First-principles data

Crystal  System  Theory  Remark  Result
Hf(OEt)4 adsorbed on Si(100)-(2×1), with one H on each dimer atom  molecular adsorption, coverage 0.42 nm⁻²  ωB97M-V//r²SCAN+rVV10  not checked against measurements; counts from the monomer, though the vapour can be largely dimers  E_ads (negative for stable adsorption) -0.77 eV
AlCl3 adsorbed on bare α-quartz SiO2(0001) with siloxane-bridge termination  molecular adsorption, coverage 0.70 nm⁻²  RPA@PBEsol//r²SCAN+rVV10  not checked against measurements; counts from the monomer, though the vapour can be largely dimers  E_ads (negative for stable adsorption) -0.55 eV
aniline adsorbed on bare GaN(10-10)  molecular adsorption, coverage 1.01 nm⁻²  RPBE-D3//r²SCAN+rVV10  not checked against measurements  E_ads (negative for stable adsorption) -1.74 eV
N2 adsorbed on the clean AlN(10-10) surface  molecular adsorption, coverage 1.08 nm⁻²  ωB97M-V//r²SCAN+rVV10  not checked against measurements  E_ads (negative for stable adsorption) -0.40 eV
EtCpH adsorbed on hydroxylated α-Al2O3(0001), with 15.3 bridging OH per nm²  molecular adsorption, coverage 0.73 nm⁻²  HSE06-D3//r²SCAN+rVV10  not checked against measurements  E_ads (negative for stable adsorption) -0.82 eV
Al(Me-amd)Cl2 adsorbed on Al/Ni-terminated NiAl(110)  Me-amd: N,N'-dimethylacetamidinate  r²SCAN+rVV10//rev-vdW-DF2  the same calculation in rev-vdW-DF2 missed its lab check  adsorption energy (negative values indicate binding) -1.66 eV; ΔEf (vs. Al(s), CH4(g), NH3(g), HCl(g), H2(g)) -0.26 eV
SiF2I2 on Si-terminated RhSi(011) (MnP prototype, axes b < a < c)  -  r²SCAN+rVV10//rev-vdW-DF2  the same calculation in rev-vdW-DF2 missed its lab check  adsorption energy (negative values indicate binding) -0.73 eV; formation energy relative to HF(g), SiH4(g), HI(g) and H2(g) -4.72 eV
CH3CCH adsorption on Ru/Si-terminated CsCl-type RuSi(110)  -  RPBE//rev-vdW-DF2  the same calculation in rev-vdW-DF2 missed its lab check  adsorption energy (negative values indicate binding) -0.84 eV; formation energy ΔEf with respect to gaseous CH4 and H2 4.13 eV